CsBrF2 (space group R-3m) was studied in r2SCAN (remark: without LO-TO splitting), where its maximum zone-center phonon frequency (no LO-TO splitting) equals 452 1/cm.
Ag1 Al5 Ti4 (space group P4/mmm) was studied in MACE-MPA-0 (machine-learned potential) (remark: without LO-TO splitting), where its maximum zone-center phonon frequency (no LO-TO splitting) equals 287 1/cm.
Within PBEsol, Hg5 Mg1 S6 (space group C222) (remark: without LO-TO splitting) is found to have a maximum zone-center phonon frequency (no LO-TO splitting) of 336 1/cm.
As2 S2 Se1 (space group R-3m) was studied in rev-vdW-DF2 (remark: without LO-TO splitting), where its maximum zone-center phonon frequency (no LO-TO splitting) equals 313 1/cm.
Within MACE-MPA-0 (machine-learned potential), ordered ScZn2.5Hg0.5 (space group Amm2) (remark: without LO-TO splitting) is found to have a maximum zone-center phonon frequency (no LO-TO splitting) of 191 1/cm.
Within HSE06+D3(BJ), C2H5Cl (space group P21/c) (at 2 gigapascals) (remark: without LO-TO splitting) is found to have a maximum zone-center phonon frequency (no LO-TO splitting) of 3213 1/cm.
Li7Ag2 (space group P-31m) was studied in MACE-MPA-0 (machine-learned potential) (remark: without LO-TO splitting), where its maximum zone-center phonon frequency (no LO-TO splitting) equals 353 1/cm.
In2NiAu3Sn3 (space group P3m1) was studied in PBEsol (remark: without LO-TO splitting), where its maximum zone-center phonon frequency (no LO-TO splitting) equals 179 1/cm.